| crystal | space group | system | method | computed band gap [eV] |
|---|---|---|---|---|
| Fe3Ni3Se8 | C2/m | -4.5% biaxial strain in the (001) plane | rev-vdW-DF2 | 0.00 |
| shandite-type Co3InS2Sn | - | +0.75% shear, axes [11-20] and [0001] | DFT-PBEsol | 0.15 |